DFT results

With r2SCAN, we obtain for BaHg2 in Imma (on the lattice of BaIn2) (remark: doubtful) a calculated band gap E_g of 0.00 eV.
With OFR2, we obtain for InAsSnS in R3m a calculated band gap E_g of 0.00 eV.
With HSE06, we obtain for Pb2 S3 Zn1 in Cmcm, orthorhombic a calculated band gap E_g of 1.22 eV.
Calculations on Cd2 Hg1 Se1 Te2 in P3m1, trigonal with WC yield a calculated band gap E_g of 0.00 eV.